First-principles data

| Compound | Space group | Case | Theory | Remark | Result |
|---|---|---|---|---|---|
| O vacancy near the interface of SiO2 on Si3N4 (model 2) | - | distance to interface 1 = 3.2 Å, in a-SiO2, Si coordination number 2 | TASK | one site in one model; the same calculation in HSE06 missed its lab check | (0/-1) charge transition level above the VBM of amorphous Si3N4 3.93 eV |
| hexagonal lanthanum oxide | - | (Zr_La–Hf_La) defect complex, charge +1, spin 1/2, about Cs symmetry, nucleus: O with 1 Zr at 2.07 Å and 3 La at 2.40 to 2.44 Å, 2.07 Å from the atom with the most spin, mean of 2 alike | HSE06 hybrid DFT | this charge is never the stable one | principal component of A(¹⁷O) with the smallest absolute value 1.35 MHz; ¹⁷O principal hyperfine coupling constant (middle by magnitude) 1.69 MHz; ¹⁷O principal hyperfine coupling constant (largest in magnitude) -12.3 MHz; A_iso^core(¹⁷O) 3.16 MHz |
| hydroxylated m-HfO2(-111) with 2.3 terminal and 2.3 bridging OH groups per nm² | - | reaction CoCp(CO)2 → Co(C5H5)(CO)* + CO (neutral ligand's displacement), 1.31 nm² supercell | transition-state theory on rev-vdW-DF2//r2SCAN+rVV10 | not checked against measurements; a spin crossing wasn't calculated; its electronic state is in doubt; the barrier may be largely the molecule's release from another site; the products lie above the transition state | log10 of the surface reaction rate constant in s⁻¹, starting from the adsorbed state, at 300 °C 1.2; log10 of the surface reaction rate constant in s⁻¹, starting from the adsorbed state, at 400 °C 3.1 |
| amorphous In-Ga-Zn oxide (In:Ga:Zn = 3:1:2) | - | O atom (of a hydroxyl; neighbours Zn at 2.14 Å (which has 4 O), In at 2.22 Å (6 O), Zn at 2.23 Å (5 O); H at 0.965 Å; 0.97 Å from the defect) at interstitial H (charge -1; as a hydroxyl; nearest metals Ga at 2.6 Å, In at 2.7 Å, In at 2.7 Å, Zn at 2.8 Å and Zn at 2.8 Å) | LAK ΔSCF on r2SCAN geometries | a learned potential made the glass; metals trap two of the electrons, and in HSE06 such forms are almost never as stable as charge +1; includes a lasting rearrangement of the glass; without the cell's charged background, about 0.2 eV higher per unit of positive charge | O 1s chemical shift in binding energy, referenced to the average of all O sites in the defect-free film 1.31 eV |
| F-terminated amorphous Al2O3 (7.2 F nm⁻²) | - | Cl atom (bonded to Al of the surface) of reacted SiHCl3 (split into Cl2HSi (on O) and Cl (on Al)), coverage 0.90 × 10¹⁴ cm⁻² | HSE06 ΔSCF on r2SCAN+rVV10 geometries | its lab check passed, but had no case like this; one small patch, and a learned potential made the glass; the surface is metastable, as it has a lower form; other products may be lower | BE(Cl 2p3/2) relative to E_vac of the surface prior to adsorption (single-line experimental calibration) 204.72 eV |
| NH-terminated TiN(111) with NH at every N site of the next layer | - | reaction N-H* + SiH2(NEt2)2 → N-SiH2(NEt2)* + HNEt2 (first ligand exchange), 0.93 nm² supercell | r2SCAN+rVV10 | this method missed its lab check on barriers; a higher saddle may lie on the way; crowded by its periodic images | activation energy with respect to the adsorbed reactant 0.96 eV; transition state energy with respect to the isolated reactants 0.12 eV |
| 4H-silicon carbide | P63mc | (V_C–Ga_Si) defect complex, 4H polytype, charge 0, spin 1/2, on the hexagonal site of Si and the quasi-cubic site of C, about Cs symmetry, nucleus: Si with 3 C at 1.87 to 1.91 Å, 3.19 Å from the atom with the most spin, mean of 2 alike | PBEsol on HSE06 geometries | - | Voronoi spin population of the atom 0.099 electrons |
| short-circuited Pt(111)/wurtzite Al0.67Sc0.33N(0001)/Pt(111) capacitor | - | 8 cation planes thick, ordered alloy with zigzag chains of the rarer cation, fcc Pt strained to fit the film, abrupt single-domain model, polarized from bottom to top, with one N vacancy in the layer of cation plane 6 from the bottom, one per 55 Å², neutral cell, planes counted from the interface that the polarization points away from | r2SCAN+rVV10 | not checked against measurements | layer-resolved defect-induced band shift vs. EF (cation layer 1) -0.14 eV; layer-resolved defect-induced band shift vs. EF (cation layer 2) -0.28 eV; layer-resolved defect-induced band shift vs. EF (cation layer 3) -0.47 eV; layer-resolved defect-induced band shift vs. EF (cation layer 4) -0.63 eV; layer-resolved defect-induced band shift vs. EF (cation layer 5) -0.71 eV; layer-resolved defect-induced band shift vs. EF (cation layer 6) -0.90 eV |